Calculated properties

Task: estimate the r²SCAN result for Nb$_{8}$Ru [I4/mmm] (+0.5% uniaxial strain along [100]).
Answer: density of states within about 0.2 eV of the Fermi energy 0.970 states/eV per atom, strain energy 0.194 meV atom⁻¹ and σ (uniaxial, tension positive) 0.893 GPa

Task: estimate the WC result for the calcium hafnium bismuth oxide Ca2HfBiO6 [R3] (+1% axial strain in the [1-100] direction).
Answer: density of states within about 0.2 eV of the Fermi energy 0.372 states/eV per atom